r2SCAN + a Boltzmann size-effect model run on MoB [I41/amd], (111) top surface, current along [1-10], single crystal with fully diffuse surfaces (remark: not checked against measurements; its bulk resistivity comes from a calculation that missed its lab check) finished: resistivity at 295 K for a film thickness of 5 nm = 18.9 μΩ-cm, resistivity at 295 K for a film thickness of 10 nm = 15.5 μΩ-cm, resistivity at 295 K for a film thickness of 20 nm = 13.6 μΩ-cm